r²SCAN run on BaMnP2Se8 in P-3, (10-10) surface, 10.5 Å film finished: largest atomic spin magnetic moment = 3.488 μB
MS0 run on ScTi3In3 in P63/m, (0001) surface, 11.7 Å film finished: calculated VBM–CBM gap = 0.0 eV